Computed values

Formula	Space group	Functional	Remark	ΔH_f [eV/atom]
rhombohedral Ti2InC	No. 160	PBEsol	-	-0.74
rhombohedral YSc3O6	No. 148	LDA	-	-3.81
trigonal Hf2S3Te	No. 156	rVV10	-	-1.44
Ga5Sb3Te3	Pmm2	r2SCAN	-	-0.30
tetragonal Au2InBS4	No. 82	LDA	doubtful: it includes the strain energy of another functional's geometry	-0.27
tetragonal K2MgGeTe4	No. 121	PET-OMAD-S (machine-learned potential)	-	-0.68
Ti2MoAl5	Pmm2	MS-B86bl	-	-0.33
tetragonal Sc2InAlC	No. 123	vdW-DF-cx	doubtful: it includes the strain energy of another functional's geometry	-0.56
monoclinic ZrSe2Cl2	No. 12	vdW-DF3-opt1	-	-1.47
SrAg2SiS4	I222	PBEsol	-	-0.90
trigonal SrBiPO6	No. 149	PBEsol	-	-1.88
cubic MgZnIn4O8	No. 216	r²SCAN+rVV10	-	-2.00
orthorhombic Zr2Si3	No. 43	vdW-DF2	doubtful: it includes the strain energy of another functional's geometry	-0.24
triclinic TaS2IBr	No. 2	rVV10	-	-0.93
monoclinic Cd3Se2Te	No. 5	PBEsol	-	-0.40
InMgF3	Pm-3m	r2SCAN	-	-2.99
RbKCl2F2	Cmcm	r2SCAN	-	-2.00
tetragonal InGa2AlAs4	No. 121	PBEsol	-	-0.31
rhombohedral CdHgZn2Se4	No. 160	rev-vdW-DF2	doubtful: it includes the strain energy of another functional's geometry	-0.49
monoclinic Be2Ge2P3Sb	No. 5	r2SCAN	-	-0.21
cubic TiCuZnIn	No. 216	r2SCAN	-	-0.06
tetragonal RhPt2Sn	No. 123	optB88-vdW	-	-0.31
cubic Co3PtSi8	No. 221	SOGGA	-	-0.62
Ba3Ca3Bi2SbH3	R32	r²SCAN+rVV10	doubtful: it includes the strain energy of another functional's geometry	-0.97
YMoGe	P4/nmm	rMS-RPBEl	-	-0.53
triclinic BaAg2SnS3Se	No. 1	PET-MAD-S 1.6 (machine-learned potential)	-	-0.94
Zr4Rh4As3P	P-43m	r2SCAN	-	-1.17
Li2TiF6	P-31m	PET-MAD-S 1.6+D3(BJ) (machine-learned potential)	-	-3.54
tetragonal RuPtNiAl3	No. 99	r²SCAN+rVV10	-	-0.84
tetragonal MgMnNi2C	No. 123	LDA	not the ground state	-0.11
orthorhombic V5Al	No. 65	r²SCAN+D3(BJ)-ATM	-	-0.13
Mg4SnS4Te	R3m	HSE06	-	-1.18